{"compound": "RhNi₂Ba", "space_group": "R-3m, rhombohedral", "method": "DFT-r2SCAN", "maximum ρλ over the transport axes [×10⁻¹⁶ Ω m²]": 557}
{"compound": "HfPu₂Rb₃Te₆", "space_group": "C2/m, monoclinic", "method": "r2SCAN+rVV10", "atomic volume [Å³ per atom]": 36.8}
{"compound": "Rb2SnBr5Cl", "space_group": "I4mm", "method": "r2SCAN+rVV10", "Rb 4p PDOS per atom integrated over occupied states": 6.0, "VBM-referenced center of mass of the occupied Rb 4p partial DOS [eV]": -9.28, "Sn 5s PDOS per atom integrated over occupied states": 1.1, "VBM-referenced center of mass of the occupied Sn 5s partial DOS [eV]": -7.54, "Sn 5p PDOS per atom integrated over occupied states": 1.9, "Br 4p PDOS per atom integrated over occupied states": 5.4}
{"compound": "RhCuRbCl₆", "space_group": "C2, monoclinic", "method": "r2SCAN+rVV10", "net magnetization [μB/atom]": 0.11}
{"compound": "PbBaNa₂O₄", "space_group": "I-42m, tetragonal", "method": "DFT-HSE06", "calculated direct gap E_g^dir [eV]": 3.08, "calculated E_g (with SOC) [eV]": 3.08, "calculated direct gap E_g,dir with spin-orbit coupling included [eV]": 3.09}
{"compound": "USc₂Cs₂Se₆", "space_group": "C2/m, monoclinic", "method": "DFT-HSE06", "calculated band-gap energy [eV]": 2.59}
{"compound": "Co₁₅Fe₂Zr₂", "space_group": "R-3m, rhombohedral", "method": "DFT-r2SCAN", "formation energy per atom [eV atom⁻¹]": -0.09}
{"compound": "Pt4Cu4Au5", "space_group": "I4/m", "method": "DFT-r2SCAN", "reflectance at a wavelength of 450 nm [%]": 57, "reflectance at a wavelength of 550 nm [%]": 63, "reflectance at a wavelength of 633 nm [%]": 66, "reflectance at a wavelength of 650 nm [%]": 67}